Calculations on MoRu2Co(11-20) in P-6m2 (slab thickness = 5.4 Å) with DFT (r2SCAN) yield a net spin moment of 0.95 μ_B/atom.